Crystal & Symmetry & System & Method & Remark & Result \\
\hline
tetragonal CuLa$_2$LiO$_2$S$_2$ & P-4m2, tetragonal & +1.6% (100) biaxial strain & HISS & - & calculated lowest direct bandgap 3.699 eV \\
monoclinic Sn$_2$Zn$_3$SiP$_6$ & C2, monoclinic & - & DFT (r2SCAN) & - & mass density 4.216 g cm⁻³; mean nearest-neighbour (NN) spacing 2.344 angstrom; length of lattice vector a 12.40 angstrom; lattice constant b 5.532 angstrom; lattice parameter c 7.845 angstrom; lattice angle β of the conventional cell 108.6 degrees \\
tetragonal Y$_2$NBi & P4/nmm, tetragonal & - & DFT-PBEsol & - & E$_f$ -1.4 eV/atom \\
CaTiB4 & P6/mmm & - & r²SCAN+rVV10 & - & mean atomic volume 10 Å³/atom \\
cubic Cu$_4$IrTi & F-43m, cubic & - & r²SCAN-L & - & E$_f$ -0.2 eV/atom \\
tetragonal SnHg$_2$GeP$_4$ & I-4, tetragonal & - & B1WC & - & mean atomic volume 23 Å³/atom \\
Cd6SeS5 & P-62m & - & hybrid DFT (HSE06) & doubtful & directionally averaged hole effective mass (harmonic mean) 0.458 m_e \\
monoclinic Pd$_2$P$_4$SO$_{11}$ & P2, monoclinic & - & hybrid DFT (HSE06) & doubtful & average electron effective mass 4.77 m_e \\
hexagonal GaAuV & P-62m, hexagonal & - & DFT-PBEsol & not the ground state & average DOS within approximately ±0.2 eV of the Fermi level 1.002 states/eV per atom; DOS spin polarization near E$_F$ 42.04 %; isotropic shear modulus μ (Hill approximation) 43.83 GPa; VRH Young's modulus 119.2 GPa; C$_{11}$ 213.8 GPa; C$_{12}$ 150.4 GPa \\
tetragonal AuPtNb$_2$ & P4/mmm, tetragonal & - & PET-OMat-S (machine-learned potential) & - & isotropic shear modulus μ (Hill approximation) 82.87 GPa; VRH Young's modulus 217.8 GPa; C$_{11}$ 251.8 GPa; C$_{12}$ 163.2 GPa; C$_{13}$ 156.7 GPa; C$_{33}$ 302.8 GPa \\
monoclinic In$_3$AlS$_2$Se$_4$ & Cm, monoclinic & - & LMBJ & doubtful & directionally averaged hole effective mass (harmonic mean) 0.647 m_e \\
tetragonal AuNi$_2$Y$_3$ & P4/mmm, tetragonal & - & PET-OMat-S (machine-learned potential) & - & E$_f$ -0.5 eV/atom \\
Pt8NiAg & P2/m & - & DFT (r2SCAN) & doubtful & isotropic shear modulus μ (Hill approximation) 68.24 GPa; VRH Young's modulus 187.0 GPa; highest Γ-point phonon frequency of the simulation cell 221.4 cm^-1; mixing enthalpy with respect to R-3m Pt$_4$Ni and R-3m Pt$_4$Ag 32.55 meV per atom; Poisson's ratio (Hill) 0.370; polycrystalline P-wave velocity 4.175 km s⁻¹ \\
rhombohedral NiF$_3$ & R-3c, rhombohedral & at the lattice parameters of PdF$_3$ & DFT (r2SCAN) & - & magnetization M 0.2 Bohr magnetons per atom \\
orthorhombic SnCa$_2$O$_4$ & Pbam, orthorhombic & biaxially strained by +3% in the (001) plane, cell otherwise fixed & hybrid DFT (HSE06) & without LO-TO splitting & ω$_{max}$(Γ) 599 cm^-1 \\
orthorhombic AlBN$_2$ & Pmc2$_1$, orthorhombic & at 4 GPa & DFT-PBEsol & - & minimum optical phonon frequency ω$_{min}$ at the Γ point (imaginary modes negative) 250.6 cm^-1; κ$_l$,avg (300 K) 89.16 W m⁻¹ K⁻¹; average κ$_L$ at 300 K (isotopically pure) 90.69 W m⁻¹ K⁻¹ \\